WC run on AgInGeS4 (I-4), Sn substituting for In, 1 in 5 (remark: doubtful: the k-mesh, or the interpolation on it, may be too coarse) finished: net spin moment of the cell = 0.926 μB
GGA-PBEsol run on Cu2CdGeTe4 (I-42m), Mn substituting for Cd, 1 in 5 (remark: doubtful: the moment doesn't fit the electron count, so bands are partly filled on this k-mesh) finished: net spin moment of the cell = 4.478 μB, largest spin moment on one atom = 4.118 μB